Computed values

güggenite (MgCu2O3), (100)-oriented surface, 4.1 Å thick layer by DFT-PBE => mean NN distance 1.882 Å, vertical distance between the film's topmost and bottommost nuclei 2.309 Å, minimum nearest-neighbour distance 1.831 Å